[r2SCAN meta-GGA] Si(111), with one H on each top Si atom, then modified (added H: 1.7 per nm²), recoil ejection of SiH from the surface, outward momentum normal to the surface imparted to the entire SiH moiety, attached via 3 Si–Si bonds with its Si lying 1.50 Å beneath the topmost atom, 1.15 nm² simulation cell, 0 K (remark: this method missed its lab check on differences between elements' cohesive energies): neutral SiH removal energy at frozen geometry = 7.24 eV